First-principles data

HSE06 gives O on Se's site in OsSbSe in P21/c a transition level above valence band (+2/+1) of 0.08 eV, a transition level below conduction band (+2/+1) of 1.71 eV, a transition level above valence band (+1/0) of 0.30 eV, a transition level below conduction band (+1/0) of 1.49 eV, a transition level above valence band (0/-2) of 1.29 eV and a transition level below conduction band (0/-2) of 0.50 eV.

r2SCAN with HSE06 band edges gives interstitial S in Mg3HgS4 in Pmn21 (remark: further charges may be stable) a transition level above valence band (+4/+2) of 0.04 eV, a transition level below conduction band (+4/+2) of 3.19 eV, a transition level above valence band (+2/0) of 0.83 eV, a transition level below conduction band (+2/0) of 2.39 eV, a transition level above valence band (0/-2) of 2.82 eV and a transition level below conduction band (0/-2) of 0.40 eV.

HSE06 predicts that a tungsten vacancy in wolframite-type zinc tungsten oxide has a transition level above valence band (-3/-6) of 3.50 eV and a transition level below conduction band (-3/-6) of 0.88 eV.

HSE06 predicts that a nitrogen-on-aluminum antisite defect in orthorhombic ordered In0.5Al0.5N in Pmc21, #26 has a transition level above valence band (0/-2) of 2.41 eV and a transition level below conduction band (0/-2) of 0.09 eV.